Calculated properties

low-density a-InGaZnO₄ (ρ = 5.24 g/cm³), O atom (bonded to 1 In, 1 Ga and 1 Zn; 3.65 Å from the defect) at interstitial H (charge +1; as a hydroxyl; nearest metals Ga at 2.3 Å, Zn at 2.6 Å, In at 2.6 Å, Zn at 3.1 Å and Zn at 3.4 Å) by HSE06 on r2SCAN geometries (remark: such values missed their lab check; a learned potential made the glass) -> quadrupole coupling C_Q of ¹⁷O 5.37 MHz